DFT results

Crystal & Space group & Case & Theory & Remark & Result \\
\hline
(010) AgW$_{3}$ surface & Cmmm, #65 & thickness t = 6.6 Å & PBEsol & - & work function 4.82 eV \\
GeSi$_{4}$C$_{5}$ & R3m, #160 & - & PBE0 & - & theoretical band gap 3.36 eV \\
Mo$_{4}$S$_{3}$Te$_{5}$ & Pm, #6 & freestanding sheet, 2-layer & r²SCAN+rVV10 & - & density of states within about 0.2 eV of the Fermi level 0.268 states/eV per atom \\
Pt2SSe2Te & Cm & (010) surface, 5.7 Å film & PBE & - & density of states within about 0.2 eV of the Fermi level 0.361 states/eV per atom \\
(100) Zn$_{4}$MgS$_{5}$ surface & I-4, #82 & thickness t = 17.1 Å & PBE & - & ionization energy 6.01 eV \\
Al$_{3}$Ga$_{2}$InN$_{6}$ & Cm, #8 & - & PBE & - & theoretical widest gap near the Fermi level 1.967 eV; theoretical gap between filled and empty levels 1.967 eV \\
GeC & P63/mmc & sheet, 2 layers & LDA & - & ionization energy 5.22 eV \\
V$_{3}$As$_{2}$Se$_{3}$ & P31m, #157 & neutral vanadium on the arsenic site, 24-atom host supercell, chemical potentials taken from the elemental phases & PBEsol & doubtful & formation energy 0.01 eV \\
nickel orthosilicate & Fd-3m, #227 & bismuth incorporated on the silicon sublattice (BiSi), 1/4 substitution & PBEsol & doubtful: the moment doesn't fit the electron count, so bands are partly filled on this k-mesh & theoretical gap between filled and empty levels 0.000 eV \\
(111) antifluorite lithium telluride surface & Fm-3m, #225 & thickness t = 11.3 Å & HSE06@PBE & - & theoretical band gap 3.52 eV \\
SnGeSi$_{2}$O$_{8}$ & Pm, #6 & - & PBEsol & - & electron effective mass 0.32 electron masses \\
(010) NiCoGeSi surface & Pmn2$_{1}$, #31 & thickness t = 10.5 Å & r²SCAN & - & surface energy 2.31 J/m² \\
(010) CrB-type NiZr surface & - & thickness t = 9.9 Å & r²SCAN & - & surface energy 1.64 J/m² \\
SnSiO$_{4}$ & Cmmm, #65 & nitrogen incorporated on the oxygen sublattice (NO) (4-fold site), 6.25% N-doped, +3% (010) epitaxial strain ({110} in tetragonal indexing) & PBE & - & net spin moment of the cell 1 μB; largest spin moment on one atom 0.583 μB \\
(10-10) SnPbS$_{2}$ surface & R-3m, #166 & thickness t = 5.9 Å & LDA & - & ionization energy 4.73 eV \\
(11-20) Cd$_{2}$STe surface & R3m, #160 & thickness t = 8.9 Å & rSCAN & doubtful: it includes the strain energy of another functional's geometry & surface energy 0.25 J/m² \\
ZnMgO$_{2}$ & R-3m, #166 & - & PBE & - & volume 9.9 Å³ per atom \\
MoYSe$_{3}$ & P3m1, #156 & freestanding sheet, 1 ML & LDA & doubtful & work function 4.42 eV \\
TaNbTe8 & P422 & (100) surface, 19.4 Å film & r²SCAN & doubtful: it includes the strain energy of another functional's geometry & surface energy 0.07 J/m² \\
(11-20) cobalt aluminide surface & R-3m, #166 & thickness t = 5.4 Å & PBEsol & - & work function 4.21 eV \\
Al$_{4}$CuPt$_{3}$ & R3, #146 & lithium incorporated on the copper sublattice (LiCu), 1/4 substitution & PBEsol & doubtful & density of states within about 0.4 eV of the Fermi level 0.220 states/eV per atom \\
MoW$_{2}$Te$_{3}$SSe$_{2}$ & - & freestanding sheet & r²SCAN & - & mean distance to the nearest neighbour 2.553 Å; height between the outermost atoms 3.778 Å; lattice constant a 3.416 Å; lattice constant b 17.67 Å; mean distance from S to its 3 nearest neighbours 2.417 Å; mean distance from Te to its 3 nearest neighbours 2.724 Å \\
(101) Ru$_{2}$LaP$_{2}$ surface & I4/mmm, #139 & thickness t = 3.8 Å & LDA & doubtful: it includes the strain energy of another functional's geometry & surface energy 1.91 J/m² \\
defect chalcopyrite zinc thiogallate & I-4, #82 & cobalt incorporated on the gallium sublattice (CoGa) (site 2 of 2), 1/10 substitution & PBEsol & - & lattice constant a 5.260 Å; change in volume per atom -0.650 % \\
rock-salt lead selenide & - & neutral lead vacancy defect (VPb), 32-atom simulation cell & PBE & - & mean outward shift of the defect site's first shell of neighbours 0.048 Å; largest shift of a host atom 0.070 Å \\
(11-20) InAl$_{3}$AsSb$_{3}$ surface & R3m, #160 & thickness t = 13.0 Å & PBEsol & - & electron affinity 4.39 eV \\
fluorite-type nickel disilicide & - & - & LDA & - & density of states within about 0.2 eV of the Fermi level 0.305 states/eV per atom; mean Fermi velocity 6.978 10⁵ m/s \\
(001) Nb$_{2}$TaCN$_{2}$ surface & Immm, #71 & thickness t = 14.0 Å & LDA & - & density of states within about 0.2 eV of the Fermi level 0.453 states/eV per atom \\
(001) CoWB surface & Pnma, #62 & thickness t = 13.1 Å & PBE & doubtful: it includes the strain energy of another functional's geometry & surface energy 4.04 J/m² \\
Ni$_{2}$HfSi$_{2}$ & I4/mmm, #139 & antimony incorporated on the silicon sublattice (SbSi), 1/10 substitution & PBE & doubtful: it includes the strain energy of another functional's geometry & substitution energy 2.22 eV \\
TaHfSe$_{4}$ & P2/m, #10 & freestanding sheet, 1 ML & LDA & doubtful: it includes the strain energy of another functional's geometry & formation energy -0.98 eV per atom \\
(110) ZB gallium arsenide surface & - & thickness t = 8.1 Å & PBE & - & mean distance to the nearest neighbour 2.471 Å; distance between the film's outermost nuclei 6.615 Å; shortest distance between two atoms 2.457 Å \\